Computed values

Compound, Symmetry, Method, Result
Sr3SbSe4, "I4/mmm, tetragonal", r2SCAN+rVV10, wavelength of the dip in R(λ) 540 nm; R at the reflectance dip 10 %
intermetallic MoFeNiRh, "I-4m2, tetragonal", r2SCAN meta-GGA, magnetic moment at the Mo site -0.37 Bohr magnetons; magnetic moment at the Fe site 2.86 Bohr magnetons; magnetic moment at the Ni site 0.23 Bohr magnetons; magnetic moment at the Rh site 0.13 Bohr magnetons